Simulation summary

Mg3STe2 (#156)
functional: SevenNet-l3i5 (machine-learned potential)
formation energy from the elements: -1.01 eV per atom